First-principles data

| Crystal | Symmetry | Case | Theory | Remark | Result |
|---|---|---|---|---|---|
| PtCo<sub>2</sub>Y<sub>5</sub> | Fmmm | - | hybrid DFT (HSE06) | - | density of states within about 0.4 eV of the Fermi energy 0.656 states/eV per atom |
| AuZr | P4/nmm | - | r²SCAN+SOC | - | density of states within about 0.4 eV of the Fermi energy 0.517 states/eV per atom |
| AlGa<sub>6</sub>AsSb<sub>6</sub> | R3m | neutral vacant antimony site (VSb) (site 1 of 6), 42-atom cell | GAM | - | density of states within about 0.4 eV of the Fermi energy 0.162 states/eV per atom |
| SRO (SrRuO<sub>3</sub>) | C222<sub>1</sub> | neutral vacant strontium site (VSr) (5-fold site), 40-atom cell | hybrid DFT (HSE06) | - | density of states within about 0.4 eV of the Fermi energy 0.323 states/eV per atom |
| ZrCo<sub>2</sub>Si<sub>2</sub> | I4/mmm | silicon-site indium (InSi), 1 in 10 | hybrid DFT (HSE06) | - | density of states within about 0.4 eV of the Fermi energy 0.313 states/eV per atom |
| MgPt2Al | I4/mmm | Ag substituting for Mg, 1 in 8 | DFT (r2SCAN) | - | density of states within about 0.4 eV of the Fermi energy 0.245 states/eV per atom |
| L12 InNi<sub>3</sub> | - | nickel-site gold (AuNi), 1 in 24 | hybrid DFT (HSE06) | doubtful: the cells may be in different spin or electronic states, so their differences needn't come from the stated change | density of states within about 0.4 eV of the Fermi energy 0.297 states/eV per atom; near-E<sub>F</sub> spin polarization -15.30 %; total magnetic moment per cell 11.96 μB; maximum site-projected spin moment 0.809 μB |
| Pd<sub>9</sub>TaMg<sub>2</sub> | P4/mmm | neutral hydrogen in an interstitial position (H<sub>i</sub>), 24-atom cell | DFT-PBEsol | - | density of states within about 0.4 eV of the Fermi energy 0.641 states/eV per atom |
| cubic perovskite praseodymium aluminate | - | - | MS-PBEl | - | density of states within about 0.4 eV of the Fermi energy 0.807 states/eV per atom; near-E<sub>F</sub> spin polarization 100 %; maximum site-projected spin moment 1.895 μB |
| SnZnNi<sub>6</sub> | P-6m2 | neutral zinc-on-nickel antisite (ZnNi) (site 1 of 2), 24-atom cell | hybrid DFT (HSE06) | - | density of states within about 0.4 eV of the Fermi energy 0.294 states/eV per atom; maximum site-projected spin moment 0.789 μB |
| Cu<sub>2</sub>PtTi | P2<sub>1</sub>/m | - | DFT-PBEsol | doubtful: the average over energy may be far from the value at the Fermi level itself, and can even change the other way | density of states within about 0.4 eV of the Fermi energy 0.566 states/eV per atom |
| Pd<sub>6</sub>CoFe | P4/mmm | - | mBEEF | - | density of states within about 0.4 eV of the Fermi energy 0.872 states/eV per atom; near-E<sub>F</sub> spin polarization -53.35 %; maximum site-projected spin moment 3.512 μB |
| Ta3AlC2 | P63/mmc | Pt substituting for Al, 1 in 8 | BEEF-vdW | - | density of states within about 0.4 eV of the Fermi energy 0.341 states/eV per atom |
| IrRuLaAs<sub>2</sub> | I-4m2 | - | HISS | - | density of states within about 0.4 eV of the Fermi energy 0.317 states/eV per atom |
| RhIrBaB<sub>2</sub> | I-4m2 | neutral iridium self-interstitial (Ir<sub>i</sub>), 25-atom cell | r²SCAN-L | - | density of states within about 0.4 eV of the Fermi energy 0.270 states/eV per atom |
| PtLa<sub>4</sub>SeS<sub>2</sub> | P2/m | sulfur-site phosphorus (PS) (site 1 of 2), 1 in 8 | vdW-DF-C09 | - | density of states within about 0.4 eV of the Fermi energy 0.673 states/eV per atom |
| ZrTiSe3Te | P3m1 | neutral Te-on-Ti antisite, 54-atom cell | HSE06+D3(BJ) | - | density of states within about 0.4 eV of the Fermi energy 0.145 states/eV per atom |
| Pd<sub>2</sub>Nb<sub>5</sub> | I4/mmm | neutral hydrogen in an interstitial position (H<sub>i</sub>), 35-atom cell | r²SCAN+SOC | - | density of states within about 0.4 eV of the Fermi energy 0.833 states/eV per atom |
| tr6-calcium disilicide | - | calcium-site scandium (ScCa), 1 in 8 | DFT (r2SCAN) | - | density of states within about 0.4 eV of the Fermi energy 0.242 states/eV per atom |
| δ-Ni<sub>2</sub>Al<sub>3</sub> | - | aluminum-site mercury (HgAl) (11-fold site), 1 in 18 | MS-PBEl | - | density of states within about 0.4 eV of the Fermi energy 0.307 states/eV per atom |
| AgAu<sub>5</sub> | P4/mmm | - | DFT (r2SCAN) | - | density of states within about 0.4 eV of the Fermi energy 0.280 states/eV per atom |
| ZnAuRh<sub>2</sub>Ba<sub>4</sub> | P-6m2 | neutral zinc-on-gold antisite (ZnAu), 32-atom cell | r²SCAN+SOC | - | density of states within about 0.4 eV of the Fermi energy 0.721 states/eV per atom |
| Bi2Te3-type In2Te3 | R-3m | Se substituting for Te (6-fold site), 1 in 21 | rVV10 | - | density of states within about 0.4 eV of the Fermi energy 0.391 states/eV per atom |
| Mn<sub>3</sub>Cr<sub>2</sub>V<sub>4</sub> | P-3m1 | neutral vacant vanadium site (Va<sub>V</sub>) (next to 3 Cr, 7 Mn and 4 V), 36-atom cell | hybrid DFT (HSE06) | - | density of states within about 0.4 eV of the Fermi energy 0.468 states/eV per atom |